DFT results

crystal, space group, functional, result
RbKS, Pnma, r2SCAN+rVV10, electron effective mass me* along the a direction 0.32 m_0; me* along c 0.32 m_0; b-axis electron effective mass 0.34 m_0
KAg2, P63/mmc, DFT (r2SCAN), width of the hyperbolic region 0.00 eV; mean interband ε″ (800–2500 nm) 16
ScCrMn, I212121, DFT (r2SCAN), elastic constant C11 103 GPa; elastic constant C12 49.6 GPa; elastic constant C13 34.7 GPa; elastic constant C22 92.8 GPa; elastic constant C23 29.7 GPa; elastic constant C33 140 GPa
Au4Si, Im-3m, DFT (r2SCAN), Fermi-level density of states g(EF) in the presence of SOC 0.12 per eV per atom
KTl3Cl4, Cmmm, r2SCAN+rVV10, me* 0.41 m_0
La2PdGa3Ge4, P-4m2, DFT (r2SCAN), width of the hyperbolic region 0.00 eV; mean interband ε″ (800–2500 nm) 40
Zr3Pd3Al2, P63/mcm, DFT (r2SCAN), ε2^inter(3 eV) 13; ε2^inter(5 eV) 9.7
CaBiCrO5, Pbca, r2SCAN+U, cell volume per atom 15 Å³/atom
Sc2Pt2In, P4/mbm, DFT (r2SCAN), reflectance at 450 nm 48 %; reflectance at 550 nm 56 %; reflectance at 633 nm 63 %; reflectance at 650 nm 64 %
C13H16S5, P21, r2SCAN+rVV10, b-axis electron effective mass 1.4 m_0
Rb2LiRuF6, Fm-3m, DFT (r2SCAN), energy offset ΔE to the next same-spin valence band 0.00 eV
Pd12Pt3Zn, P4/mmm, DFT (r2SCAN), nearest-neighbour Pd–Pd distance 2.72 angstrom; dNN(Pd–Zn) 2.72 angstrom; dNN(Pd–Pt) 2.76 angstrom
FrRbO2, C2/c, r2SCAN+rVV10 shifted to the HSE06 gap, static index of refraction (electronic only) 1.74; high-frequency dielectric constant ε∞ 3.01; optical constant n at 589 nm 1.78; optical birefringence (λ → ∞) 0.104; 589 nm birefringence 0.118; Abbe number 23
monoclinic dysprosium oxide, -, DFT (r2SCAN), electron occupation of the 5d subshell per dysprosium atom 1.2; centroid of the occupied Dy 5d PDOS (E_VBM = 0) -2.17 eV; electron occupation of the 2p subshell per oxygen atom 4.9; centroid of the occupied O 2p PDOS (E_VBM = 0) -1.54 eV
HoMn4Al8, I4/mmm, DFT (r2SCAN), maximum sphere-projected spin moment ms without 4f moments 2.72 μB; stabilization energy of the best altermagnetic state over the best competing magnetic state -69 meV per magnetic atom
Tl2RaBr8, C2/m, hybrid DFT (HSE06), calculated E_gap 2.4 eV